## wurtzite GaN with B on 8.33% of the cation sites, (0001) film at +2% biaxial strain, one quasi-random Ga44B4N48 cell
r2SCAN+rVV10 results
mean basal-plane Born effective charge of Ga (⊥ c): 2.65 e
average Born effective charge of Ga along the c axis: 2.78 e
mean basal-plane Born effective charge of B (⊥ c): 2.41 e
average Born effective charge of B along the c axis: 2.38 e
mean basal-plane Born effective charge of N (⊥ c): -2.63 e
average Born effective charge of N along the c axis: -2.74 e

## wurtzite-structure GaN with 4.17% of its cation sites occupied by B, (0001) epitaxial film, -1% biaxial strain, alloy modeled by one Ga46B2N48 SQS
r2SCAN+rVV10 results
mean basal-plane Born effective charge of Ga (⊥ c): 2.61 e
average Born effective charge of Ga along the c axis: 2.76 e
mean basal-plane Born effective charge of B (⊥ c): 2.38 e
average Born effective charge of B along the c axis: 2.44 e
mean basal-plane Born effective charge of N (⊥ c): -2.60 e
average Born effective charge of N along the c axis: -2.75 e

## wurtzite-structure GaN with 33.3% of its cation sites occupied by Y, (0001) epitaxial film, +1% biaxial strain, alloy modeled by one Ga32Y16N48 SQS
r2SCAN+rVV10 results
mean basal-plane Born effective charge of Ga (⊥ c): 2.73 e
average Born effective charge of Ga along the c axis: 2.78 e
mean basal-plane Born effective charge of Y (⊥ c): 3.17 e
average Born effective charge of Y along the c axis: 3.48 e
mean basal-plane Born effective charge of N (⊥ c): -2.88 e
average Born effective charge of N along the c axis: -3.01 e

## (Li, Si)-codoped w-GaN with Li on 4.17% and Si on 8.33% of cation sites, cell and ions relaxed to zero stress, single Ga42Si4Li2N48 SQS cell
r2SCAN+rVV10 results
mean basal-plane Born effective charge of Ga (⊥ c): 2.64 e
average Born effective charge of Ga along the c axis: 2.77 e
mean basal-plane Born effective charge of Si (⊥ c): 3.15 e
average Born effective charge of Si along the c axis: 3.28 e
mean basal-plane Born effective charge of Li (⊥ c): 0.93 e
average Born effective charge of Li along the c axis: 1.00 e

## wurtzite Al0.75Sc0.25N with Ga on 50% of the cation sites, stress-free, one quasi-random Ga24Sc12Al12N48 cell
r2SCAN+rVV10 results
mean basal-plane Born effective charge of Ga (⊥ c): 2.67 e
average Born effective charge of Ga along the c axis: 2.78 e
mean basal-plane Born effective charge of Al (⊥ c): 2.63 e
average Born effective charge of Al along the c axis: 2.73 e
mean basal-plane Born effective charge of Sc (⊥ c): 3.02 e
average Born effective charge of Sc along the c axis: 3.28 e

## (Mg, Hf)-codoped w-GaN with Mg on 16.7% and Hf on 16.7% of cation sites, (0001) epitaxial film, -2% biaxial strain, alloy modeled by one Ga32Mg8Hf8N48 SQS
r2SCAN+rVV10 results
mean basal-plane Born effective charge of Ga (⊥ c): 2.66 e
average Born effective charge of Ga along the c axis: 2.79 e
mean basal-plane Born effective charge of Mg (⊥ c): 1.87 e
average Born effective charge of Mg along the c axis: 2.01 e
mean basal-plane Born effective charge of Hf (⊥ c): 3.55 e
average Born effective charge of Hf along the c axis: 3.81 e

## wurtzite-structure GaN with 33.3% of its cation sites occupied by La, (0001) epitaxial film, +1% biaxial strain, alloy modeled by one Ga32La16N48 SQS
r2SCAN+rVV10 results
mean basal-plane Born effective charge of Ga (⊥ c): 2.74 e
average Born effective charge of Ga along the c axis: 2.80 e
mean basal-plane Born effective charge of La (⊥ c): 3.88 e
average Born effective charge of La along the c axis: 4.01 e
mean basal-plane Born effective charge of N (⊥ c): -3.12 e
average Born effective charge of N along the c axis: -3.20 e

## polar orthorhombic (Pca21) Hf0.5Zr0.5O2 with Ga on 9.38% of the cation sites and V on 9.38% of the cation sites, stress-free, one quasi-random Hf13Zr13Ga3V3O64 cell
r2SCAN+rVV10 results
average transverse effective charge Z*T of Ga: 3.50 e
average transverse effective charge Z*T of Hf: 5.34 e
average transverse effective charge Z*T of Zr: 5.37 e
average transverse effective charge Z*T of V: 5.49 e
average transverse effective charge Z*T of O: -2.60 e

## (Ca, Ti)-codoped w-GaN with Ca on 8.33% and Ti on 8.33% of cation sites, (0001) epitaxial film, +2% biaxial strain, alloy modeled by one Ga40Ca4Ti4N48 SQS
r2SCAN+rVV10 results
mean basal-plane Born effective charge of Ga (⊥ c): 2.72 e
average Born effective charge of Ga along the c axis: 2.82 e
mean basal-plane Born effective charge of Ca (⊥ c): 2.14 e
average Born effective charge of Ca along the c axis: 2.46 e
mean basal-plane Born effective charge of Ti (⊥ c): 3.53 e
average Born effective charge of Ti along the c axis: 4.11 e

## monoclinic (P21/c) ZrO2 with Ga on 6.25% of the cation sites and compensating vacancies on 1.56% of the O sites, clamped to the polar phase's (111) plane at +2% biaxial strain, in its own lowest orientation, one quasi-random Zr30Ga2O63 cell
r2SCAN+rVV10 results
average transverse effective charge Z*T of Ga: 3.52 e
average transverse effective charge Z*T of Zr: 5.29 e
average transverse effective charge Z*T of O: -2.63 e

## (Ca, Ti)-codoped w-GaN with Ca on 25% and Ti on 25% of cation sites, cell and ions relaxed to zero stress, single Ga24Ca12Ti12N48 SQS cell
r2SCAN+rVV10 results
mean basal-plane Born effective charge of Ga (⊥ c): 2.81 e
average Born effective charge of Ga along the c axis: 2.89 e
mean basal-plane Born effective charge of Ca (⊥ c): 2.26 e
average Born effective charge of Ca along the c axis: 2.36 e
mean basal-plane Born effective charge of Ti (⊥ c): 3.52 e
average Born effective charge of Ti along the c axis: 3.55 e

## wurtzite-structure Al0.67Sc0.33N with 50% of its cation sites occupied by Ga, cell and ions relaxed to zero stress, single Ga24Sc16Al8N48 SQS cell
r2SCAN+rVV10 results
mean basal-plane Born effective charge of Ga (⊥ c): 2.70 e
average Born effective charge of Ga along the c axis: 2.81 e
mean basal-plane Born effective charge of Al (⊥ c): 2.66 e
average Born effective charge of Al along the c axis: 2.72 e
mean basal-plane Born effective charge of Sc (⊥ c): 3.03 e
average Born effective charge of Sc along the c axis: 3.28 e

## wurtzite-structure GaN with 25% of its cation sites occupied by Nd, cell and ions relaxed to zero stress, single Ga36Nd12N48 SQS cell
r2SCAN+rVV10 results
mean basal-plane Born effective charge of Ga (⊥ c): 2.73 e
average Born effective charge of Ga along the c axis: 2.80 e
mean basal-plane Born effective charge of Nd (⊥ c): 3.47 e
average Born effective charge of Nd along the c axis: 3.70 e
mean basal-plane Born effective charge of N (⊥ c): -2.91 e
average Born effective charge of N along the c axis: -3.02 e

## wurtzite GaN with Mg on 33.3% of the cation sites and Ta on 16.7% of the cation sites, stress-free, one quasi-random Ga24Mg16Ta8N48 cell
r2SCAN+rVV10 results
mean basal-plane Born effective charge of Ga (⊥ c): 2.75 e
average Born effective charge of Ga along the c axis: 2.82 e
mean basal-plane Born effective charge of Ta (⊥ c): 3.81 e
average Born effective charge of Ta along the c axis: 4.21 e
mean basal-plane Born effective charge of Mg (⊥ c): 1.85 e
average Born effective charge of Mg along the c axis: 2.09 e

## wurtzite-structure Ga0.75Sc0.25N with 16.7% of its cation sites occupied by Gd, cell and ions relaxed to zero stress, single Ga28Sc12Gd8N48 SQS cell
r2SCAN+rVV10 results
mean basal-plane Born effective charge of Ga (⊥ c): 2.75 e
average Born effective charge of Ga along the c axis: 2.81 e
mean basal-plane Born effective charge of Gd (⊥ c): 3.21 e
average Born effective charge of Gd along the c axis: 3.49 e
mean basal-plane Born effective charge of Sc (⊥ c): 3.06 e
average Born effective charge of Sc along the c axis: 3.38 e

## wurtzite-structure GaN with 33.3% of its cation sites occupied by In, (0001) epitaxial film, +3% biaxial strain, alloy modeled by one Ga32In16N48 SQS
r2SCAN+rVV10 results
mean basal-plane Born effective charge of Ga (⊥ c): 2.75 e
average Born effective charge of Ga along the c axis: 2.81 e
mean basal-plane Born effective charge of In (⊥ c): 2.82 e
average Born effective charge of In along the c axis: 3.03 e
mean basal-plane Born effective charge of N (⊥ c): -2.77 e
average Born effective charge of N along the c axis: -2.88 e

## wurtzite-structure GaN with 4.17% of its cation sites occupied by Gd, cell and ions relaxed to zero stress, single Ga46Gd2N48 SQS cell
r2SCAN+rVV10 results
mean basal-plane Born effective charge of Ga (⊥ c): 2.65 e
average Born effective charge of Ga along the c axis: 2.77 e
mean basal-plane Born effective charge of Gd (⊥ c): 3.18 e
average Born effective charge of Gd along the c axis: 3.44 e
mean basal-plane Born effective charge of N (⊥ c): -2.67 e
average Born effective charge of N along the c axis: -2.80 e

## wurtzite-structure GaN with 16.7% of its cation sites occupied by La, (0001) epitaxial film, -1% biaxial strain, alloy modeled by one Ga40La8N48 SQS
r2SCAN+rVV10 results
mean basal-plane Born effective charge of Ga (⊥ c): 2.68 e
average Born effective charge of Ga along the c axis: 2.79 e
mean basal-plane Born effective charge of La (⊥ c): 3.90 e
average Born effective charge of La along the c axis: 4.10 e
mean basal-plane Born effective charge of N (⊥ c): -2.88 e
average Born effective charge of N along the c axis: -3.01 e

## wurtzite GaN with Sc on 41.7% of the cation sites, (0001) film at -2% biaxial strain, one quasi-random Ga28Sc20N48 cell
r2SCAN+rVV10 results
mean basal-plane Born effective charge of Ga (⊥ c): 2.71 e
average Born effective charge of Ga along the c axis: 2.82 e
mean basal-plane Born effective charge of Sc (⊥ c): 3.07 e
average Born effective charge of Sc along the c axis: 3.20 e
mean basal-plane Born effective charge of N (⊥ c): -2.86 e
average Born effective charge of N along the c axis: -2.98 e

## (Sr, Ti)-codoped w-GaN with Sr on 4.17% and Ti on 4.17% of cation sites, cell and ions relaxed to zero stress, single Ga44Sr2Ti2N48 SQS cell
r2SCAN+rVV10 results
mean basal-plane Born effective charge of Ga (⊥ c): 2.67 e
average Born effective charge of Ga along the c axis: 2.80 e
mean basal-plane Born effective charge of Sr (⊥ c): 2.32 e
average Born effective charge of Sr along the c axis: 2.41 e
mean basal-plane Born effective charge of Ti (⊥ c): 3.34 e
average Born effective charge of Ti along the c axis: 3.85 e

## (Zn, Zr)-codoped w-GaN with Zn on 4.17% and Zr on 4.17% of cation sites, cell and ions relaxed to zero stress, single Ga44Zn2Zr2N48 SQS cell
r2SCAN+rVV10 results
mean basal-plane Born effective charge of Ga (⊥ c): 2.66 e
average Born effective charge of Ga along the c axis: 2.79 e
mean basal-plane Born effective charge of Zn (⊥ c): 1.90 e
average Born effective charge of Zn along the c axis: 1.99 e
mean basal-plane Born effective charge of Zr (⊥ c): 3.70 e
average Born effective charge of Zr along the c axis: 4.27 e

## (Ca, Ti)-codoped w-GaN with Ca on 16.7% and Ti on 16.7% of cation sites, (0001) epitaxial film, 0% biaxial strain, alloy modeled by one Ga32Ca8Ti8N48 SQS
r2SCAN+rVV10 results
mean basal-plane Born effective charge of Ga (⊥ c): 2.76 e
average Born effective charge of Ga along the c axis: 2.84 e
mean basal-plane Born effective charge of Ca (⊥ c): 2.23 e
average Born effective charge of Ca along the c axis: 2.35 e
mean basal-plane Born effective charge of Ti (⊥ c): 3.47 e
average Born effective charge of Ti along the c axis: 3.71 e

## (Ca, Nb)-codoped w-GaN with Ca on 33.3% and Nb on 16.7% of cation sites, cell and ions relaxed to zero stress, single Ga24Ca16Nb8N48 SQS cell
r2SCAN+rVV10 results
mean basal-plane Born effective charge of Ga (⊥ c): 2.81 e
average Born effective charge of Ga along the c axis: 2.77 e
mean basal-plane Born effective charge of Nb (⊥ c): 4.17 e
average Born effective charge of Nb along the c axis: 4.04 e
mean basal-plane Born effective charge of Ca (⊥ c): 2.17 e
average Born effective charge of Ca along the c axis: 2.33 e

## (Mg, Ti)-codoped w-GaN with Mg on 25% and Ti on 25% of cation sites, cell and ions relaxed to zero stress, single Ga24Mg12Ti12N48 SQS cell
r2SCAN+rVV10 results
mean basal-plane Born effective charge of Ga (⊥ c): 2.77 e
average Born effective charge of Ga along the c axis: 2.88 e
mean basal-plane Born effective charge of Mg (⊥ c): 1.96 e
average Born effective charge of Mg along the c axis: 2.10 e
mean basal-plane Born effective charge of Ti (⊥ c): 3.49 e
average Born effective charge of Ti along the c axis: 3.71 e

## wurtzite-structure GaN with 4.17% of its cation sites occupied by B, cell and ions relaxed to zero stress, single Ga46B2N48 SQS cell
r2SCAN+rVV10 results
mean basal-plane Born effective charge of Ga (⊥ c): 2.63 e
average Born effective charge of Ga along the c axis: 2.76 e
mean basal-plane Born effective charge of B (⊥ c): 2.40 e
average Born effective charge of B along the c axis: 2.41 e
mean basal-plane Born effective charge of N (⊥ c): -2.62 e
average Born effective charge of N along the c axis: -2.75 e

## (Zn, Si)-codoped w-GaN with Zn on 25% and Si on 25% of cation sites, cell and ions relaxed to zero stress, single Ga24Zn12Si12N48 SQS cell
r2SCAN+rVV10 results
mean basal-plane Born effective charge of Ga (⊥ c): 2.69 e
average Born effective charge of Ga along the c axis: 2.80 e
mean basal-plane Born effective charge of Zn (⊥ c): 1.89 e
average Born effective charge of Zn along the c axis: 2.02 e
mean basal-plane Born effective charge of Si (⊥ c): 3.17 e
average Born effective charge of Si along the c axis: 3.26 e

## wurtzite-structure Al0.83Sc0.17N with 50% of its cation sites occupied by Ga, cell and ions relaxed to zero stress, single Ga24Al16Sc8N48 SQS cell
r2SCAN+rVV10 results
mean basal-plane Born effective charge of Ga (⊥ c): 2.64 e
average Born effective charge of Ga along the c axis: 2.75 e
mean basal-plane Born effective charge of Al (⊥ c): 2.61 e
average Born effective charge of Al along the c axis: 2.74 e
mean basal-plane Born effective charge of Sc (⊥ c): 3.02 e
average Born effective charge of Sc along the c axis: 3.24 e

## wurtzite GaN with hafnium substituted on 18.8% of cation sites and a compensating cation-vacancy concentration of 6.25% of cation sites, cell and ions relaxed to zero stress, single Ga36Hf9N48 SQS cell
r2SCAN+rVV10 results
mean basal-plane Born effective charge of Ga (⊥ c): 2.71 e
average Born effective charge of Ga along the c axis: 2.80 e
mean basal-plane Born effective charge of Hf (⊥ c): 3.66 e
average Born effective charge of Hf along the c axis: 4.35 e
mean basal-plane Born effective charge of N (⊥ c): -2.72 e
average Born effective charge of N along the c axis: -2.92 e

## (Be, Sn)-codoped w-GaN with Be on 8.33% and Sn on 8.33% of cation sites, cell and ions relaxed to zero stress, single Ga40Be4Sn4N48 SQS cell
r2SCAN+rVV10 results
mean basal-plane Born effective charge of Ga (⊥ c): 2.64 e
average Born effective charge of Ga along the c axis: 2.79 e
mean basal-plane Born effective charge of Be (⊥ c): 1.87 e
average Born effective charge of Be along the c axis: 1.96 e
mean basal-plane Born effective charge of Sn (⊥ c): 3.29 e
average Born effective charge of Sn along the c axis: 3.35 e

## wurtzite GaN with Ca on 8.33% of the cation sites and Zr on 8.33% of the cation sites, (0001) film at 0% biaxial strain, one quasi-random Ga40Ca4Zr4N48 cell
r2SCAN+rVV10 results
mean basal-plane Born effective charge of Ga (⊥ c): 2.67 e
average Born effective charge of Ga along the c axis: 2.79 e
mean basal-plane Born effective charge of Ca (⊥ c): 2.18 e
average Born effective charge of Ca along the c axis: 2.40 e
mean basal-plane Born effective charge of Zr (⊥ c): 3.86 e
average Born effective charge of Zr along the c axis: 4.36 e

## (Mg, Nb)-codoped w-GaN with Mg on 8.33% and Nb on 4.17% of cation sites, cell and ions relaxed to zero stress, single Ga42Mg4Nb2N48 SQS cell
r2SCAN+rVV10 results
mean basal-plane Born effective charge of Ga (⊥ c): 2.66 e
average Born effective charge of Ga along the c axis: 2.79 e
mean basal-plane Born effective charge of Mg (⊥ c): 1.90 e
average Born effective charge of Mg along the c axis: 2.00 e
mean basal-plane Born effective charge of Nb (⊥ c): 3.77 e
average Born effective charge of Nb along the c axis: 4.42 e

## wurtzite GaN with Sc on 33.3% of the cation sites, (0001) film at +1% biaxial strain, one quasi-random Ga32Sc16N48 cell
r2SCAN+rVV10 results
mean basal-plane Born effective charge of Ga (⊥ c): 2.73 e
average Born effective charge of Ga along the c axis: 2.82 e
mean basal-plane Born effective charge of Sc (⊥ c): 3.02 e
average Born effective charge of Sc along the c axis: 3.34 e
mean basal-plane Born effective charge of N (⊥ c): -2.83 e
average Born effective charge of N along the c axis: -2.99 e